DFT results

Formula & System & Functional & Remark & Transition level below conduction band (+1/-1) [eV] \\
\hline
one F atom replacing one O atom in a-InGaZnO$_4$ at a reduced density of 5.53 g/cm³ & avg. over sites & HISS & a learned potential made the glass; not checked against measurements; some of its traps are shallow in r2SCAN, and may ionise in a larger cell & -0.26 \\